Calculations on monoclinic InTaO$_4$ with Boltzmann equation in r2SCAN yield a fraction of the phonon thermal conductivity carried by interband tunneling at room temperature (r2SCAN BTE) of 2.60 %, a lattice thermal conductivity anisotropy ratio κ$_{max}$/κ$_{min}$ at room temperature (BTE, r2SCAN) of 1.68, a minimum over directions of the r2SCAN lattice thermal conductivity (LTC) at room temperature of 9.50 W/m-K, an average frequency-normalised phonon linewidth at room temperature (Boltzmann transport, r2SCAN) of 1.42 % and a r2SCAN BTE lattice thermal conductivity at room temperature, averaged over x, y and z of 12.76 W/m-K.